{"formula": "α-Al₂O₃", "case": "Zn in an interstitial position, in the lowest-lying minimum on its diffusion path", "xc": "PBEsol", "remark": "a rival form or path lies close; not checked against measurements", "min eig(Pij), elastic dipole tensor, q = +2, EF − E_VBM = 0 (positive for expansion) [eV]": 9.1, "elastic dipole P_mid (intermediate eigenvalue, positive for outward expansion of the crystal), charge +2, EF = VBM [eV]": 9.1, "largest elastic dipole eigenvalue at charge +2, Fermi energy at the valence-band maximum (positive if the lattice expands) [eV]": 37.1}